DFT results

Crystal, Symmetry, Functional, Remark, Result
Sr3CaPt, "Cm, monoclinic", r2SCAN meta-GGA, -, formation energy -0.44 eV per atom
Y5AuTe4, I4/m, HSE06 hybrid DFT, -, density 6.66 g/cm³; energy above competing phases 22 meV/atom
Ca2MnS3, "Pnma, orthorhombic", r2SCAN+rVV10, -, largest atomic moment 4.02 μB; magnetisation 0.00 T; lead of parallel spins over the best other order -92 meV per magnetic atom
HgTeO3, "P-1, triclinic", r2SCAN meta-GGA, -, shear modulus 17 GPa; Young's modulus 42 GPa
Ag2HgSiSe4, "I-42m, tetragonal", "an optimally tuned hybrid (PBE-based, with a spin-orbit correction)", -, "computed excess of the least direct gap over the band gap, by the optimally tuned hybrid 0.00 eV"
BaLa2ZnO5, "I4/mcm, tetragonal", "HSE06, of the electrons alone, at long wavelengths", -, birefringence 0.021; refractive index 2.040
LaRuSi3, "I4mm, tetragonal", "r2SCAN, with independent particles", -, film's extinction coefficient k at 365 nm 2.37; film's refractive index n at 365 nm 2.55
Ti3Ru4Si, "Im-3m, cubic", r2SCAN meta-GGA, -, bulk modulus 246 GPa
Tb5AsSe5, "C2/m, monoclinic", r2SCAN meta-GGA, -, "product of λ and the phonons' mean square energy 67.5 meV²; logarithmic mean energy of the phonons that couple in r2SCAN, with any correction for spin-orbit coupling 13.7 meV"
Pt2RhGe, "I4/mcm, tetragonal", r2SCAN meta-GGA, -, density 15.92 g/cm³; energy above competing phases 71 meV/atom; cohesive energy 5.46 eV/atom; states at Fermi level 0.67 per eV per atom
Zr4AlGe7, I-4m2, r2SCAN meta-GGA, -, "phonon-limited resistivity at 300 K along the best direction in r2SCAN, with any correction for spin-orbit coupling 22.38 μΩ cm"
FeGa2Se4, "P-3m1, trigonal", Boltzmann equation in r2SCAN+rVV10, without scattering by spins, ratio of the lattice thermal conductivity in r2SCAN with dispersion forces at 300 K in the best direction to that in the worst 5.33; lattice thermal conductivity in its worst direction at 300 K by the Boltzmann equation in r2SCAN 0.93 W/(m K); mean lattice thermal conductivity at 300 K by the Boltzmann equation in r2SCAN 3.63 W/(m K)
Pr3Mg4Tl4, Immm, r2SCAN meta-GGA, -, bulk modulus 53 GPa
MnPtF6, "R-3, rhombohedral", r2SCAN meta-GGA, -, magnetic moment 0.00 μB per atom
Ba4Sn2Bi5, P2/m, r2SCAN+rVV10, -, density 7.37 g/cm³; energy above competing phases 38 meV/atom; cohesive energy 3.41 eV/atom; states at Fermi level 0.46 per eV per atom
GaSb2Te4, "R-3m, rhombohedral", r2SCAN+rVV10, -, formation energy -0.14 eV per atom